First-principles data

We ran DFT-PBEsol on orthorhombic La6HfSc2 [Immm] and found that its density of states within about 0.4 eV of the Fermi level is 1.484 states/eV per atom and its energy of mixing from La2Sc and La2Hf in the Immm structure is 1.701 meV/atom.
When a neutral Ir vacancy in Y2Ir3Ga [P63/mmc] (36-atom cell) is calculated with r2SCAN+D3(BJ)-ATM+SOC, the density of states within about 0.4 eV of the Fermi level is 0.601 states/eV per atom.
When ZrAuGa [Pnma] is calculated with WC, the density of states within about 0.4 eV of the Fermi level is 0.416 states/eV per atom.
We ran DFT-r2SCAN on monoclinic Zr6C5 [C2/m] and found that its density of states within about 0.4 eV of the Fermi level is 0.250 states/eV per atom.
We ran HSEsol on PdTe2 [P-3m1] and found that its density of states within about 0.4 eV of the Fermi level is 0.346 states/eV per atom.
We ran TM on a neutral silver antisite on the platinum site in hexagonal LaPt2Ag3 [P6/mmm] (36-atom cell) and found that its density of states within about 0.4 eV of the Fermi level is 0.386 states/eV per atom.
When monoclinic Zr3Nb2N5 [C2/m] is calculated with OFR2, the density of states within about 0.4 eV of the Fermi level is 0.336 states/eV per atom.
We ran DFT-r2SCAN on nickel on the iridium site (next to 12 Ir) in cubic NbIr7 [Fm-3m] (1 in 28) and found that its density of states within about 0.4 eV of the Fermi level is 0.729 states/eV per atom.
When tin on the silicon site in tetragonal Fe4IrCoSi2 [P-4m2] (1 in 8) is calculated with HSE12s, the density of states within about 0.4 eV of the Fermi level is 0.196 states/eV per atom, the spin polarisation near the Fermi level is 18.10 %, the net spin moment of the cell is 54.01 μB and the largest spin moment on one atom is 3.399 μB.
When tetragonal Nb8AgAu23 [I4mm] is calculated with rev-vdW-DF2, the density of states within about 0.4 eV of the Fermi level is 0.552 states/eV per atom.
We ran DFT-r2SCAN on chromium on the tantalum site in C15 TaCo2 (1 in 8) and found that its density of states within about 0.4 eV of the Fermi level is 1.010 states/eV per atom, its spin polarisation near the Fermi level is -2.28 %, its net spin moment of the cell is 26.48 μB and its largest spin moment on one atom is 3.077 μB.
We ran r2SCAN+SOC on copper on the palladium site in hexagonal Zr2PtPdAl2 [P-6m2] (1 in 6) (remark: doubtful: the cells may differ in a second way, such as a distortion that only some of them made, so their differences needn't come from the stated change) and found that its density of states within about 0.4 eV of the Fermi level is 0.661 states/eV per atom.
We ran DFT (LDA) on AgSnF6 [P-1] and found that its density of states within about 0.4 eV of the Fermi level is 0.520 states/eV per atom.
We ran DFT-PBEsol on Pt substituting for Pd (site 1 of 3) in Pd4NiCuSn2 [Pmmm] (6.25% Pt) and found that its density of states within about 0.4 eV of the Fermi level is 0.385 states/eV per atom.
We ran DFT-PBEsol on a neutral bismuth antisite on the silver site (4-fold site) in tetragonal Ba2YAg3Bi4 [P-4m2] (30-atom cell) and found that its density of states within about 0.4 eV of the Fermi level is 0.344 states/eV per atom.
We ran rVV10 on sodium on the platinum site in cubic PtCu3 [Pm-3m] (25% Na) and found that its density of states within about 0.4 eV of the Fermi level is 0.361 states/eV per atom.
When cubic V4PS8 [F-43m] is calculated with DFT (LDA), the density of states within about 0.4 eV of the Fermi level is 0.659 states/eV per atom, the spin polarisation near the Fermi level is -0.69 % and the largest spin moment on one atom is 0.100 μB.
We ran DFT-HSE06 on SrPtGa2Si [Fmm2] and found that its density of states within about 0.4 eV of the Fermi level is 0.322 states/eV per atom.
When F substituting for O in BaCuO2 [P4/mmm] (1 in 16) is calculated with DFT-r2SCAN, the density of states within about 0.4 eV of the Fermi level is 0.176 states/eV per atom.
When zinc on the iron site in B2 CoFe (1 in 16) is calculated with DFT-r2SCAN, the density of states within about 0.4 eV of the Fermi level is 0.312 states/eV per atom, the spin polarisation near the Fermi level is -13.17 %, the net spin moment of the cell is 72.78 μB and the largest spin moment on one atom is 3.091 μB.
When gallium on the indium site (site 2 of 2) in tetragonal Sc12ZrIn3 [P4/mmm] (1 in 6) is calculated with DFT-PBEsol, the density of states within about 0.4 eV of the Fermi level is 1.361 states/eV per atom.
We ran DFT-r2SCAN on Ti substituting for Zr in Sr2ZrAlO6 [Fm-3m] (1 in 4) and found that its density of states within about 0.4 eV of the Fermi level is 0.450 states/eV per atom, its spin polarisation near the Fermi level is -40.88 % and its largest spin moment on one atom is 0.204 μB.
When a neutral vacancy on the hafnium sublattice (12-fold site) in monoclinic Hf6FeNi [C2/m] (32-atom cell) is calculated with r2SCAN+rVV10, the density of states within about 0.4 eV of the Fermi level is 0.942 states/eV per atom.
When a neutral vacancy on the cadmium sublattice in trigonal LaPdCd [P31m] (27-atom cell) is calculated with DFT-PBEsol, the density of states within about 0.4 eV of the Fermi level is 0.716 states/eV per atom.
We ran DFT (LDA) on neutral interstitial hydrogen in trigonal Sc4Ga2CN [P-3m1] (32-atom cell) and found that its density of states within about 0.4 eV of the Fermi level is 0.509 states/eV per atom.
We ran DFT-r2SCAN on a neutral copper antisite on the platinum site in orthorhombic Pt2Cu3Zn3 [Pmmm] (32-atom cell) and found that its density of states within about 0.4 eV of the Fermi level is 0.303 states/eV per atom.
We ran DFT-r2SCAN on zirconium on the aluminum site in Ta4AlC3 MAX phase (12.5% Zr) and found that its density of states within about 0.4 eV of the Fermi level is 0.310 states/eV per atom.
When Sb8Se3 [C2/m] is calculated with DFT (LDA), the density of states within about 0.4 eV of the Fermi level is 0.167 states/eV per atom.
We ran DFT-r2SCAN on orthorhombic Ti2WCo [Cmmm] and found that its density of states within about 0.4 eV of the Fermi level is 0.792 states/eV per atom, its spin polarisation near the Fermi level is 10.31 %, its shear modulus (Hill average) is 71.32 GPa, its Young's modulus (Hill average) is 188.6 GPa, its largest spin moment on one atom is 1.200 μB and its Poisson's ratio (Hill average) is 0.322.
When tetragonal Sr2Ir3AgSn4 [P-4m2] is calculated with BEEF-vdW, the density of states within about 0.4 eV of the Fermi level is 0.611 states/eV per atom.
We ran r2SCAN+SOC on tetragonal Ir4Cu [I4/m] and found that its density of states within about 0.4 eV of the Fermi level is 0.894 states/eV per atom.
When tellurium on the antimony site in monoclinic Ga3NPSb [C2] (1 in 5) is calculated with r2SCAN+SOC, the density of states within about 0.4 eV of the Fermi level is 0.133 states/eV per atom.